DFT results

DFT-r2SCAN predicts that LaBi7Ti6O24 [P1] has a principal component of the electric field gradient at the lanthanum site of 6.05 ×10²¹ V/m², an EFG asymmetry parameter η at the La site of 0.19, a magnitude of e²qQ/h at the La site of 30.1 MHz and a La NQR frequency ν$_{NQR}$ (highest line) of 6.43 MHz. r2SCAN+rVV10 gives Ge$_2$SeI$_2$ [R$\bar{3}$m, no. 166] a ΔE(VB1–VB2) of 1.26 eV. DFT-r2SCAN predicts that Ca2Ir2Ga [C2/c] has a bulk resistivity times mean free path along the axis where the product is largest of 30.1 ×10⁻¹⁶ Ω m². DFT-r2SCAN predicts that Y$_2$Ni$_2$Au [P4/mbm, no. 127] has a reflectance (λ = 450 nm) of 55 %, a reflectance (λ = 550 nm) of 58 %, a reflectance (λ = 633 nm) of 59 % and a reflectance (λ = 650 nm) of 59 %.